Computed values

Crystal, Symmetry, Case, Theory, Remark, Formation energy [eV]
ordered Sc0.375In0.375Ga0.25N, No. 12, "neutral In vacancy defect (Vac_In) (site 1 of 2), 48 atoms per supercell, pure elements as reference", N12, doubtful: it includes the strain energy of another functional's geometry, 3.7
Zn4SSeTe2, I-4, "neutral Te-on-S antisite, 32-atom cell, from the pure elements", DFT (PBEsol), -, 0.9